Simulation summary

1. Li11RhMo6O24 (space group P1): HSE06 (remark: the magnetic order is undecided) magnetic moment 0.05 μB per atom
2. NaLi2Tl3Cu2In2S10 (space group C2): r²SCAN magnetic moment 0.00 μB per atom
3. RbYHf2O6 (space group P21/m): r2SCAN+rVV10 magnetic moment 0.00 μB per atom
4. PrBi8Fe7(BO3)16 (space group R-3): r2SCAN+U (remark: 4f moments left out) magnetic moment 0.06 μB per atom
5. GaGe2Si15Te2 (space group Cmc21): r2SCAN+D4 magnetic moment 0.00 μB per atom
6. Fe4CoSn4 (space group I4/m): r²SCAN magnetic moment 0.00 μB per atom
7. Ca3Y2Si3O12 (space group Ia-3d): r²SCAN magnetic moment 0.00 μB per atom
8. Ti2Cd2O (space group P-3m1): r²SCAN magnetic moment 0.00 μB per atom